optB88-vdW//rev-vdW-DF2 predicts that deposition of solid Mo from gaseous Mo(CH₂CHCH₂)₄ and CH₃OH by Mo(CH₂CHCH₂)₄ + 2 CH₃OH → Mo + 4 CH₃CHCH₂ + 2 HCHO, with all other species gaseous (remark: this method missed its lab check, putting depositions too far uphill) has an electronic contribution to the reaction energy of 0.19 eV, a Δ_rG at 200 °C, p_i = 1 bar for every gas of -2.98 eV, a Δ_rG at 300 °C, p_i = 1 bar for every gas of -3.58 eV and a Δ_rG at 400 °C, p_i = 1 bar for every gas of -4.16 eV.